Calculated properties

r2SCAN run on Mg2ScAlO5 in R3m finished: volume = 11 A^3/atom